First-principles data

Rb<sub>2</sub>CaCdF<sub>6</sub> [#225], neutral Cd vacancy defect (Vac<sub>Cd</sub>), 40-site supercell by r²SCAN => mean outward shift of the defect site's first shell of neighbours 0.067 Å, largest shift of a host atom 0.276 Å
(010) CrCo<sub>5</sub> surface [#38], 3.7 Å slab by MACE-MPA-0 (machine-learned potential) => surface energy 2.60 J/m²
(11-20) NaHgF<sub>3</sub> surface [#161], 11.7 Å slab by r2SCAN+D3(BJ)-ATM => surface energy 0.44 J/m²
(001) Nb<sub>2</sub>Co<sub>7</sub> surface [#12], 11.7 Å slab by HSE03 (remark: doubtful: it includes the strain energy of another functional's geometry) => surface energy 2.23 J/m²
(010) LaY<sub>2</sub>RhPd<sub>2</sub>Sn<sub>3</sub> surface [#38], 12.9 Å slab by r²SCAN => density of states within about 0.2 eV of the Fermi level 0.458 states/eV per atom
(100) TiVO<sub>4</sub> surface [#109], 9.7 Å slab by TM => density of states within about 0.2 eV of the Fermi level 0.187 states/eV per atom, spin polarisation near the Fermi level 98.18 %, largest spin moment on one atom 1.608 μB
BaRh2Ge2 [I4/mmm], (101) surface, 7.9 Å film by GGA-PBEsol => theoretical band gap 0.00 eV
SiSe<sub>2</sub> [#14] by DFT-LDA (remark: doubtful: it includes the strain energy of another functional's geometry) => energy of formation -0.38 eV per atom [experiment: SiSe2 (phase not stated): formation enthalpy = -177.6 kJ/mol (single crystal, 298.15 K, fluorine combustion calorimetry)]
Ti3SiO [Cmcm], Br substituting for O, 1 in 6 by HSEsol => density of states within about 0.4 eV of the Fermi level 0.333 states/eV per atom
Sn<sub>2</sub>Ge<sub>5</sub> [#2], neutral Sn vacancy defect (Vac<sub>Sn</sub>) (next to 2 Ge and 2 Sn), 28-atom supercell, Sn-rich conditions by r2SCAN+SOC (remark: doubtful: it includes the strain energy of another functional's geometry) => defect formation energy 2.01 eV
RhPt<sub>3</sub>Zn<sub>4</sub> [#123], Pd-on-Pt substitution (Pd<sub>Pt</sub>) (site 2 of 3), 8.33% Pd-doped by OFR2 => density of states within about 0.4 eV of the Fermi level 0.263 states/eV per atom
Ti<sub>2</sub>SiGe<sub>3</sub> [#21], Sn-on-Si substitution (Sn<sub>Si</sub>), 1-in-6 replacement by r²SCAN => density of states within about 0.4 eV of the Fermi level 0.370 states/eV per atom